Simulation summary

Ca2SiGeO6 (Fm-3m)
functional: MACE-MPA-0 (machine-learned potential)
Voigt–Reuss–Hill shear modulus: 137.9 GPa
aggregate Young's modulus Y (VRH): 329.0 GPa
second-order elastic constant C11: 304.8 GPa
second-order elastic constant C12: 115.7 GPa
second-order elastic constant C44: 177.6 GPa
Poisson's ratio from the Hill-averaged bulk and shear moduli: 0.193

SnSi4C5 (Imm2)
functional: DFT (r2SCAN)
volume per atom: 11.3 Å^3/atom

InAl3P3As (Amm2), pressure: 2 GPa
functional: DFT (r2SCAN)
lowest optical phonon frequency at Γ (imaginary shown as negative): 58.69 1/cm
orientation-averaged phonon thermal conductivity at room temperature: 31.93 W/m·K
isotopically pure lattice thermal conductivity κ_pure at room temperature, averaged over x, y and z: 31.99 W/m·K

BaMgCu2P2 (P-3m1), (11-20) in-plane biaxial strain of -1%
functional: DFT (r2SCAN)
out-of-plane strain ε_⊥ for the (11-20) orientation: 0.541 %

Cd4S3Se (I4/mmm)
functional: MS-PBEl
volume per atom: 21.4 Å^3/atom

Ru3PtNi2 (P3m1)
functional: PET-OMat-S (machine-learned potential)
remark: without LO-TO splitting
maximum zone-center phonon frequency (no LO-TO splitting): 274 1/cm

In3Al3P5Sb (P3m1)
functional: PET-MAD-S 1.6 (machine-learned potential)
bulk modulus: 67 GPa

BaSrAgBi (F-43m), at 6 GPa
functional: LC-ωPBE+SOC
calculated E_gap: 3.72 eV

HfPtNiCu (F-43m)
functional: DFT (PBEsol)
volume per atom: 14.4 Å^3/atom

Ga2BP3 (P3m1), +1.2% uniaxial strain along [0001]
functional: DFT (PBEsol)
E_strain: 1.567 meV/atom
applied uniaxial stress (σ > 0 for tension): 2.611 GPa

Ti3Zn6SiGe2 (C2/m)
functional: PET-MAD-S 1.6 (machine-learned potential)
volume per atom: 14.5 Å^3/atom

YNi4Si (Cmmm), same cell size and shape as YNi4Al
functional: DFT (PBEsol)
DOS near E_F (about ±0.2 eV): 0.654 states/eV per atom
intraband plasma frequency ω_p (isotropic average): 4.336 eV
mean ρ_0 × λ over crystal directions: 10.96 10⁻¹⁶ Ω m²

La5Si (Cmmm)
functional: DFT (r2SCAN)
DOS near E_F (about ±0.2 eV): 1.242 states/eV per atom
intraband plasma frequency ω_p (isotropic average): 3.790 eV
mean ρ_0 × λ over crystal directions: 13.56 10⁻¹⁶ Ω m²

Pb3Sn2S3Se2 (R3m)
functional: DFT (r2SCAN)
volume per atom: 26.9 Å^3/atom

CsSrH2F (P4/mmm)
functional: DFT (r2SCAN)
lowest optical phonon frequency at Γ (imaginary shown as negative): 44.71 1/cm
ε_∞ (isotropic average): 2.742
long-wavelength index of refraction (isotropic average): 1.656
birefringence Δn (n_e − n_o): -0.012

InGe2 (C2/m)
functional: vdW-DF-cx
DOS near E_F (about ±0.2 eV): 0.450 states/eV per atom
⟨v_F⟩: 11.51 10⁵ m/s

Na2LaYSe4 (P2/m)
functional: DFT (r2SCAN)
ΔH_f: -2.00 eV/atom

zinc blende BeS, -1% uniaxial deformation along [110]
functional: hybrid DFT (HSE06)
calculated min. direct gap: 6.827 eV

CdZn3Se2Te2 (Pm), (010) in-plane biaxial strain of -2.4%
functional: DFT (LDA)
remark: doubtful: the result may owe much to the strain of another method's geometry
calculated min. direct gap: 0.375 eV

Ag2GeS2Te (Imm2), same cell size and shape as Ag2SnS2Te
functional: DFT (r2SCAN)
calculated E_gap: 0.26 eV

BeHg4Se5 (I-4), (001) in-plane biaxial strain of -1%
functional: DFT (r2SCAN)
unit-cell parameter a: 9.301 Å
lattice constant c: 6.066 Å
density: 7.633 g/cm3
average nearest-neighbor distance: 2.453 Å
smallest first-neighbour distance of mercury: 2.657 Å
longest Hg bond length in the first coordination shell: 2.694 Å

Sr2Se3 (I41md), at 1 GPa
functional: BLYP
volume per atom: 30.0 Å^3/atom

Sb4O7 (P-1)
functional: MACE-MPA-0+D3(BJ) (machine-learned potential)
remark: without LO-TO splitting
maximum zone-center phonon frequency (no LO-TO splitting): 739 1/cm

LaRh2Si2C (I4/mmm)
functional: MS0
ΔH_f: -0.78 eV/atom